Simulation summary

Within r2SCAN, Bi2CdO6 (space group P321) is found to have a stiffness coefficient c11 of 193 GPa, a stiffness coefficient c12 of 98.0 GPa, a stiffness coefficient c13 of 94.3 GPa, a stiffness coefficient c33 of 144 GPa, a stiffness coefficient c44 of 42.6 GPa and a stiffness coefficient c14 of -1.1 GPa.
Within r2SCAN+rVV10, C14H20Cl2N4O4 (space group P-1) is found to have a stiffness coefficient c44 of 9.2 GPa, a stiffness coefficient c55 of 2.8 GPa, a stiffness coefficient c66 of 11.3 GPa, a stiffness coefficient c14 of 3.0 GPa, a stiffness coefficient c15 of -2.1 GPa and a stiffness coefficient c16 of -7.9 GPa.